DFT results

| Compound | Symmetry | System | Functional | Remark | Result |
|---|---|---|---|---|---|
| gaseous MoMeF2⁺ | - | triplet, cation of: difluoro(methyl)molybdenum | ωB97X-D3(BJ) | - | d(Mo–C) 2.029 Å; distance from central Mo to ligand F 1.779 Å; smallest angle between Mo–C and Mo–F bonds at the same Mo atom 109 deg; largest C–Mo–F bond angle 111 deg; θ(F–Mo–F) 140 deg |
| Al₃Sc | Pm3̄m, No. 221 | tungsten on the aluminum sublattice at an SISF on (111), displacement vector 1/3[1̄1̄2] | PBEsol on r2SCAN geometries | not checked against measurements | ΔE_seg (site adjacent to the fault plane, nearest position, negative = segregation favored) -0.208 eV |
| bare Cu(111) vs. a-Al₂O₃ (7.2 OH/nm²) | - | initial uptake of HfCl4 after the inhibitor acetic acid (100 Pa; a layer with a one-molecule gap in each cell wherever it stays), under 10 Pa of precursor | transition-state theory on optB88-vdW//r2SCAN+rVV10 (no better than guessing on published processes) | r2SCAN+rVV10 missed its lab check on sticking probabilities; first steps on ideal surfaces, not a film's selectivity; one patch of a glass that a learned potential made; the slab has a lower form; this approach missed its lab check on selectivity; uptake on Al2O3 is rough; uptake on Cu(111) is rough | log10 of the relative uptake rate on Cu(111) versus Al₂O₃ at 150 °C 0.0 |
| Pt | Fm3̄m, No. 225 | suspended 0.58 nm diameter [111]-oriented nanowire, 12 atoms per period | r2SCAN on rescaled PBEsol geometries | not checked against measurements | energy per atom relative to the bulk crystal at 0 K 1.496 eV atom⁻¹; excess energy per unit nominal surface area at 0 K 2.29 J/m^2 |
| RuAl | Pm3̄m, No. 221 | under equibiaxial tensile strain in the (111) plane, relaxed along the normal | GGA-PBEsol | not checked against measurements; in r2SCAN an instability sets in before the peak | theoretical strength σth under biaxial loading (first maximum of true stress vs. strain) 36.8 GPa; biaxial ε_eng at σ_peak 20 % |
| gas-phase reaction GaH3 → GaH2 + H | - | - | PBE0-D3(BJ) | - | Ga-L bond length in the reactant (L = leaving ligand, bound through H) 1.554 Å; Σ(Wiberg-Mayer bond orders) to the leaving ligand 0.95; relaxed force constant of the cleaved bond, before cleavage 228 N/m; Bader fragment charge of the leaving ligand before dissociation -0.39 e; electronic bond dissociation energy without fragment relaxation 341 kJ mol⁻¹ |
| amorphous ternary oxide containing indium and gallium in a mole ratio of 3 to 1 | - | O atom (neighbours Ga at 1.91 Å (which has 4 O), Ga at 1.98 Å (4 O), In at 2.23 Å (5 O), In at 2.27 Å (5 O)), quenched structure 1, no defects | HSE06 ΔSCF on r2SCAN geometries | not checked against measurements; a learned potential made the glass | EB(O 1s) − ⟨EB(O 1s, defect-free film)⟩ 0.96 eV |
| N on O's site in amorphous In-Ga-Zn oxide (In:Ga:Zn = 1:4:1) | - | at an O site originally bonded to Ga at 1.82 Å, Ga at 2.03 Å, Ga at 2.18 Å, In at 2.34 Å | HISS | a learned potential made the glass; not checked against measurements, and a related check on crystals missed; one site in one model | E_CBM - E(−/+) 1.90 eV; E(−/+) - E_VBM 2.17 eV |
| Mn-doped Σ5 (001) twist grain boundary in fcc Rh | - | replacing the most tightly squeezed rhodium atom, one solute atom for every 0.72 nm² | r²SCAN | this method missed its lab check | energy of the segregated solute minus that of the solute on a substitutional site in bulk Rh -0.04 eV |
| adsorption structure of SiBr₄ on bare, non-hydroxylated α-Al₂O₃(0001) | - | coverage 0.73 per nm², reacted: split into SiBr3 (on Al and O) and Br (on Al), 1 Br-Si bond opened | HSE06-D3//r2SCAN+rVV10 | not checked against measurements; other products may be lower | adsorption energy of the reacted state relative to the gas-phase molecule (negative if exothermic) -3.97 eV |
| a-C:H (36 at.% H, C₉₆H₅₄) | - | one Ne atom, at the TS in the bottleneck ring (27 C) of one supercell, centered 1.46 Å from the nearest atom of the undistorted network, nearest contact 1.97 Å (Ne–H) | r2SCAN+rVV10 | the glass is a bond-switching model | net charge on the Ne atom by Bader partitioning -0.05 e; largest shift in position of a host atom 0.62 Å; energy cost of deforming the glass 0.32 eV |
| low quartz (SiO₂) | - | P_Si–V_O complex, energetically preferred configuration in each charge state | HSE | the supercell may bias an open shell's anisotropy; not checked against measurements | lowest principal elastic dipole moment at charge 0 (positive sign: defect expands the lattice) -5.1 eV; P2 (q = 0), elastic dipole tensor eigenvalue with P1 ≤ P2 ≤ P3 (positive for expansion) -1.7 eV; maximum eigenvalue of the elastic dipole tensor Pij for q = 0 (positive = expansive) 2.6 eV |